First-principles data

When VI$_{2}$Br [C2/m] is calculated with r2SCAN+U+rVV10, the heat of formation is -0.73 eV per atom.